First-principles data

Within r2SCAN with half a core hole, an O atom (neighbours Ga at 1.85 Å (which has 4 O), Zn at 2.10 Å (4 O), In at 2.22 Å (5 O), In at 2.25 Å (5 O)) in low-density amorphous InGaZnO₄ (5.24 g/cm³) (defect-free quenched configuration #7, spectral broadening 1 eV, measured ZnO peak used as the energy calibration standard) (remark: not checked against measurements; a learned potential made the glass) is found to have an O K-edge absorption intensity at the top of peak 1 of 4 (as a cross section) of 1.48 Mb, an O K-edge absorption cross section at the 2nd of 4 peaks of 0.79 Mb, an O K-edge NEXAFS cross section at the 3rd of 4 maxima of 0.82 Mb and a cross section at the 4th of 4 maxima in the O K-edge XANES of 0.79 Mb.

Within DFT (r2SCAN), gold on the aluminum site in tetragonal Ru₂Al₃ (I4/mmm) (lowest-energy inequivalent site, rich limits bounded by the elemental phases or spontaneous vacancy formation, competing compounds not considered) (remark: not checked against measurements) is found to have a heat of solution of bulk gold at the Ru-rich limit of 1.09 eV and a heat of solution of bulk gold at the Al-rich limit of 2.37 eV.

Within DFT (r2SCAN), an O atom (bonded to 2 Ga and 1 Zn; 3.97 Å from the defect) at interstitial H (charge -1; as H on metal; nearest metals Zn at 1.7 Å, Ga at 1.7 Å, Zn at 2.5 Å, Zn at 2.9 Å and Zn at 3.1 Å) in a-InGaZnO (In:Ga:Zn = 1:3:6) (remark: such values missed their lab check; a learned potential made the glass; usually not the lowest form at this charge) is found to have a ¹⁷O quadrupolar coupling constant C_Q of 4.26 MHz and an asymmetry parameter of the nuclear quadrupole interaction of 0.70.

Within r2SCAN+rVV10, a gain peak (mostly the C-C stretch of CH bonded to two C and Mo) in the infrared difference spectrum (after less before, reacting groups only, field normal to the surface, 20 cm-1 line width) of the step C5H5* → C5H4* + H* (earlier: Cp is adsorbed alone) on bare molybdenum (110) substrate (cell area 1.1 nm²) (remark: not checked against measurements; the product may have lower forms) is found to have an IR intensity gained per cell (single-line equivalent at equal height) of 4.1 km/mol.